Calculated properties

* HfNbSn2S8 (Cm), under biaxial strain of +1% in the (100) plane, other dimensions fixed: PBE+D3(BJ) average nearest-neighbor distance 2.515 Å, shortest bond length from Hf to its first coordination sphere 2.536 Å, maximum first-shell bond length around hafnium 2.594 Å
* trilithium bismuthide (Li3Bi) (Fm-3m), lattice parameters set to Li3Zn values: PBEsol average nearest-neighbor distance 2.741 Å, mean distance d_avg of the 8 nearest atoms from the Bi site 2.741 Å
* TlTaO4 (Cmc21), under biaxial strain of +1.6% in the (001) plane, other dimensions fixed: PBE average nearest-neighbor distance 2.060 Å, shortest bond length from Tl to its first coordination sphere 2.317 Å, maximum first-shell bond length around thallium 2.471 Å
* GeSiO4 (P21), under biaxial strain of -1.5% in the (001) plane, other dimensions fixed: PBEsol average nearest-neighbor distance 1.665 Å, shortest bond length from Ge to its first coordination sphere 1.744 Å, maximum first-shell bond length around germanium 1.756 Å